Computed values

Ca3MgSb2N6 in C2/m was studied in r²SCAN+rVV10, where its E_f equals -0.72 eV atom⁻¹.
Within r2SCAN, BaLa₁₂Mn₃Al₄S₂₈ in #143 is found to have an average volume per atom of 23.8 Å³/atom.
Within r²SCAN+rVV10, In₂₃MoSe₃₀S₆ in #8 is found to have a site magnetic moment (max.) of 1.90 μ_B, a saturation magnetic polarisation J_s of 0.00 T and a ferromagnetic stabilization energy relative to the lowest competing magnetic order of -2 meV per magnetic atom.
Within r²SCAN+U, CoVO₄ in #13 is found to have an O vacancy formation energy E_vac at the surface of -0.20 eV.